Calculated properties

BEEF-vdW predicts that Ba4CuAuAs2 [P4/mmm] has a hole effective mass mh* harmonically averaged over directions of 0.223 m₀.

HSEsol predicts that Ni5Cu2 [Immm] has a density of states within about 0.2 eV of the Fermi energy of 0.246 states/eV per atom, a spin polarization P close to the Fermi level of -19.35 % and a max. atomic spin moment ms of 0.957 μB.

vdW-DF-C09 predicts that Pb7S2SeTe4 [R3m] has a calculated Eg^dir of 0.608 eV.

HSE06 gives WAl5 [R32] a V/N of 15.2 Å³/atom.

r2SCAN+D3(BJ) predicts that CH8N4O4S [P-1] (external pressure of 0.5 GPa) has a calculated energy band gap of 5.85 eV.

PET-OMat-S (machine-learned potential) gives ScPtCuIn [F-43m] a formation enthalpy of -0.64 eV/atom.

r2SCAN+D3(BJ) predicts that CuAlTe2 [Pm] (remark: doubtful) has an average electron effective mass of 0.48 m₀.

SevenNet-0 (machine-learned potential) predicts that L10 PtNi [P4/mmm] has a V/N of 13.4 Å³/atom.